{"formula": "Cu₄Al", "case": "(110)-cut slab, ~12 Å thick ({210} of the parent cubic lattice), outermost Cu replaced by Pt", "xc": "HISS", "computed band gap [eV]": 0.00}
{"formula": "Rh2CoAl", "sg": "Fm-3m", "case": "(110) surface, 4.2 Å film", "xc": "r2SCAN meta-GGA", "computed band gap [eV]": 0.00}